Simulation summary

Within DFT-r2SCAN, chalcopyrite CdSnP2 in I-42d is found to have a volume of 26 Å^3/atom.
Nb₂C in Pnnm, #58 (treated as non-magnetic) was studied in DFT-r2SCAN, where its volume equals 14 Å^3/atom.